First-principles data

4H-SiC, Au substituting for C, 4H polytype, hexagonal (h) C site, charge +3, no free-carrier scattering, averaged over directions by HSE06 (partly with r2SCAN force constants) + T-matrix and Boltzmann transport (remark: the same calculation in r2SCAN missed its lab check on dopants that give free carriers; the defect's scattering is probably a little low; rough, as it's largely extrapolated to long waves; from a small supercell, whose images affect the defect strongly) => lattice thermal conductivity at 300 K (1e21 defects/cm³) 29.5 W/(m K)
zinc blende GeSi (F-43m), Pb substituting for Ge, ordered model, neutral by PBEsol (partly with r2SCAN force constants) + T-matrix and Boltzmann transport (remark: the same calculation in r2SCAN missed its lab check; the real, disordered material conducts heat much less well) => lattice thermal conductivity at 300 K (1e17 defects/cm³) 107 W/(m K), lattice thermal conductivity at 300 K (1e18 defects/cm³) 96.6 W/(m K), lattice thermal conductivity at 300 K (1e19 defects/cm³) 74.6 W/(m K), lattice thermal conductivity at 300 K (1e20 defects/cm³) 40.1 W/(m K), lattice thermal conductivity at 300 K (1e21 defects/cm³) 14.4 W/(m K)
zinc blende GaAs (F-43m), Si substituting for Ga, charge +1, no free-carrier scattering, 1e20 defects/cm³ by HSE06 (partly with r2SCAN force constants) + T-matrix and Boltzmann transport (remark: the same calculation in r2SCAN missed its lab check on dopants that give free carriers) => lattice thermal conductivity at 300 K (with only the defect's mass change) 40.6 W/(m K)
α-Al2O3, Ba substituting for Al, charge -1, Ba relaxed off the site, no free-carrier scattering, 1e20 defects/cm³ by PBEsol (partly with r2SCAN force constants) + T-matrix and Boltzmann transport (remark: the same calculation in r2SCAN missed its lab check on dopants that give free carriers; the defect's scattering is probably a little low) => lattice thermal conductivity at 300 K (perpendicular to c) 24.1 W/(m K), lattice thermal conductivity at 300 K (along c) 24.5 W/(m K)